Computed values

Task: estimate the ωB97X-D3(BJ) result for the TS of the protolysis PtF6(g) + (CH3)2NNH2(g) → Pt(CH3N(CH3)NH)F5(g) + HF(g) (elementary reaction 2 of 2 in the spin-singlet route).
Answer: magnitude of ν_imag 78 cm⁻¹, length of the additional F-H bond between the two reactants 1.36 Å, bond order (Mayer) of the additional F···H bonding interaction between the reactants 0.26 and net Hirshfeld charge on the first reactant moiety -0.87 e